tetragonal Li8MgNi (space group P4/nmm, no. 129) was studied in DFT (r2SCAN), where its ΔHf equals 0.01 eV/atom.
Within GW (G0W0 from r²SCAN), lime (calcia) (start: r²SCAN) is found to have a calculated bandgap energy of 6.45 eV. In the lab, CaO (Fm-3m) shows a band gap of 6.9 eV (direct, optical).
orthorhombic TlTaF8 (space group Cmmm, no. 65) was studied in hybrid DFT (HSE06), where its calculated bandgap energy equals 5.86 eV.
An interstitial hydrogen atom in orthorhombic Lu2NiSn6 (space group Cmmm, no. 65) was studied in DFT (r2SCAN), where its difference in total cell magnetic moment (with minus without one interstitial H atom) equals 0.00 μ_B.
monoclinic NiTi7O16 (space group P2_1/m, no. 11) was studied in hybrid DFT (HSE06), where its calculated bandgap energy equals 2.51 eV.
kesterite Cu2BeSnS4 was studied in hybrid DFT (HSE06), where its calculated direct gap Eg^dir equals 1.87 eV, its calculated SOC-corrected band gap equals 1.87 eV, its density equals 4.28 g/cm^3 and its formation energy ΔEcp relative to the most competing phases equals -6 meV atom⁻¹.
orthorhombic Ga2AlN3 (space group Imm2, no. 44) was studied in r²SCAN+rVV10, where its density equals 5.25 g/cm^3, its formation energy ΔEcp relative to the most competing phases equals 12 meV atom⁻¹ and its E_coh equals 5.05 eV/atom.
Within DFT (r2SCAN), tetragonal KNi5Ge3 (space group P4/mmm, no. 123) is found to have a cell volume per atom of 15.8 Å³ per atom.